DFT results

Compound; Symmetry; Method; States at the Fermi level [per eV per atom]
SrCoGa6; P4/mmm; r2SCAN; 0.39
Nb5RhIr4; P4/mmm; r2SCAN; 0.77